Computed values

LDA run on CoFeSi, (010) thin film, thickness ~7 Å, Hf replacing the outermost Co atoms finished: net magnetic moment = 0.5 μB/atom
r2SCAN run on monoclinic AlAgSeSO8 (space group Cm) (remark: doubtful) finished: hole mass (harmonic mean over directions) = 4.142 m_e
PBEsol run on BaCuSn3 (space group I4mm), (100) surface, 7.3 Å film finished: mean distance to the nearest neighbour = 2.812 Å, distance between the film's outermost nuclei = 5.054 Å, shortest distance between two atoms = 2.534 Å
PBEsol run on tetragonal RhZnYGe2 (space group I-4m2), neutral Rh vacancy (VRh), 25 atoms/cell finished: density of states within about 0.4 eV of the Fermi level = 0.392 states/eV per atom
GAM run on Ag2Zn3Ga2 (space group C2/m), (001) surface, 19.6 Å film finished: density of states within about 0.2 eV of the Fermi level = 0.331 states/eV per atom
WC run on Sc4SiPS2, (100) thin film, thickness ~10 Å, In replacing the outermost Sc atoms (remark: doubtful) finished: density of states within about 0.2 eV of the Fermi level = 0.203 states/eV per atom
HISS run on orthorhombic VAgK2S4 (010) (space group Fddd), film thickness 9.6 Å (remark: doubtful: it includes the strain energy of another functional's geometry) finished: surface energy = 0.2 J/m2
r²SCAN+D3(BJ)-ATM run on monoclinic Sn2O3 (space group C2/m), 2D sheet, thickness of 2 layers finished: mean electron effective mass = 0.50 m_e
HISS run on trigonal Zn2MgN2 (11-20) (space group P-3m1), film thickness 6.6 Å finished: electron affinity = 3.0 eV
r²SCAN+rVV10 run on trigonal GaIn7Te3Se5 (space group P3m1), neutral Te antisite on the In site (TeIn) (site 2 of 7), supercell size: 48 atoms, reference: pure elements (remark: doubtful: it includes the strain energy of another functional's geometry) finished: formation energy = 2.1 eV
r2SCAN run on Sn2S3, substitutional Cl impurity at the S site (ClS) (2-fold site) in a sheet, sublattice concentration 1/18 finished: substitution energy = -0.5 eV
MS1 run on monoclinic VCsS2 (space group C2/c) finished: computed band gap = 0.8 eV
r2SCAN run on cubic IrSr2 (110) (space group Fm-3m), film thickness 10.1 Å finished: work function = 2.9 eV
HSE06 run on PdGdSb, (10-10) thin film, thickness ~8 Å, Ni replacing the outermost Pd atoms finished: largest spin moment on one atom = 7.130 μB
PBEsol run on tetragonal SnAuPd (110) (space group I4mm), film thickness 15.0 Å finished: surface energy = 0.6 J/m2
r2SCAN run on Zr2La2O7 pyrochlore, substitutional Ge impurity at the O site (GeO) (next to 4 La), sublattice concentration 1/28 finished: substitution energy = 11.6 eV
SevenNet-0 (machine-learned potential) run on monoclinic Zr3C2O (010) (space group C2/m), film thickness 4.9 Å finished: surface energy = 2.0 J/m2
HSE06 run on trigonal In3NiY3Si2 (space group P31m), neutral Y antisite on the In site (YIn), supercell size: 27 atoms, reference: pure elements (remark: doubtful: it includes the strain energy of another functional's geometry) finished: formation energy = 0.0 eV
Hartree-Fock run on trigonal Ga3Sr3Si2SbO14 (space group P321), substitutional Pb impurity at the Ga site (PbGa), sublattice concentration 1/6 finished: net spin moment of the cell = 1 μB, largest spin moment on one atom = 0.354 μB
r2SCAN run on rhombohedral AlCr3Nb2 (space group R-3m), neutral Nb antisite on the Cr site (NbCr), supercell size: 24 atoms, reference: pure elements finished: formation energy = 0.4 eV
PBEsol run on Cu3AsSe4 (space group I-42m), Ta substituting for Cu (site 2 of 2), 1 in 15 finished: density of states within about 0.4 eV of the Fermi level = 0.378 states/eV per atom
r2SCAN run on trigonal Al3Ga2InN6 (space group P31m), substitutional Ge impurity at the Ga site (GeGa), sublattice concentration 1/6 finished: lattice constant a = 5.558 Å, lattice constant c = 5.203 Å, mean distance from the doped site to its 4 nearest neighbours = 1.872 Å, change in volume per atom = 0.751 %
TM run on tetragonal GaAl3Pt4Ti4Li4 (space group I4mm) finished: computed band gap = 0.0 eV
LDA run on hexagonal SiSn (11-20) (space group P63mc), 4.2 Å film with H-terminated surfaces finished: ionization energy = 5.5 eV
PBEsol run on tetragonal Ni12Pt2FeMn (space group P4/mmm) (remark: doubtful: the average over energy may be far from the value at the Fermi level itself, and can even change the other way) finished: spin polarisation near the Fermi level = -38.52 %
rev-vdW-DF2 run on InSnCrF6 (space group P3) finished: formation energy = -2.4 eV/atom
PBEsol run on AlNb2W5 (space group Pm) finished: computed band gap = 0.0 eV
vdW-DF run on tetragonal Mo2WTa3 (space group P4/mmm) finished: density of states within about 0.2 eV of the Fermi level = 0.679 states/eV per atom
r2SCAN run on trigonal U2PN2 (10-11) (space group P-3m1), film thickness 8.7 Å (remark: doubtful: it includes the strain energy of another functional's geometry) finished: surface energy = 1.7 J/m2
r2SCAN run on bandylite (H4CuBO4Cl), neutral Cl antisite on the Cu site (ClCu), 44 atoms/cell (remark: doubtful) finished: net spin moment of the cell = 4 μB
HSE06 run on KAgSe (space group P4/nmm), Au substituting for Ag, 1 in 8 finished: computed widest gap near the Fermi level = 1.666 eV, computed gap between filled and empty levels = 1.666 eV
PBEsol run on tetragonal NiPd2Sc (space group P4/mmm), neutral Ni vacancy (VNi), 32 atoms/cell finished: density of states within about 0.4 eV of the Fermi level = 0.868 states/eV per atom, spin polarisation near the Fermi level = -16.75 %, largest spin moment on one atom = 0.272 μB